Calculated properties

[rev-vdW-DF2] Al2SbAs in P4/mmm (remark: doubtful: the cell and its end members may not have kept one structure): AlAs–AlSb mixing energy (Fm-3m endmembers as reference) = 63.77 meV/atom